Crystal; System; Method; Remark; Result
In2O3 in the amorphous state; reaction In-O + H2 → In-H + H-O of one molecule with one In-O bond, at one 2.13 Å bond picked for a low transition state, with the attacked In bonded to 5 O, and the leaving O to 4 In at angles of 102°, 112° and 141° to the bond, with the molecule beside it, before it reacts; r2SCAN+rVV10; "a learned potential made the glass; other bonds change too"; "In···O separation of the attacked centre and the leaving atom 3.40 Å; distance of the molecule's attacking hydrogen atom from the attacked indium atom 2.87 Å; H(attacking)–H(transferred) distance 0.76 Å; r(leaving O···transferred H) 2.18 Å"
InGaZnO4 in the amorphous state; reaction In-O + HBr → In-Br + H-O of one molecule with one In-O bond, at one 2.07 Å bond picked for a low product, with the attacked In bonded to 6 O, and the leaving O to 1 Ga and 2 In at angles of 98° and 159° to the bond, in the product; r2SCAN+rVV10; "a learned potential made the glass; other bonds change too; the molecule falls apart with no barrier"; "In···O separation of the attacked centre and the leaving atom 3.31 Å; interatomic distance from the attacked In center to the Br of the reacting molecule 2.64 Å; Br(molecule)–H(transferred) distance 2.98 Å; r(leaving O···transferred H) 0.99 Å"